First-principles data

According to PBEsol, Ti3Se4 in C2/m (at 4 GPa) (remark: doubtful) has a total magnetic moment per atom of 0.0 μB per atom.

According to HSE06, Nd2InNO3 in I4mm has a total magnetic moment per atom of 0.9 μB per atom.

At the HISS level, Cu2Cr3TaS8 in R-3m (spins 120° order) shows a total magnetic moment per atom of 0.0 μB per atom.

At the revTPSS level, Cu2MnSiS3Se in Cm shows a total magnetic moment per atom of 0.6 μB per atom.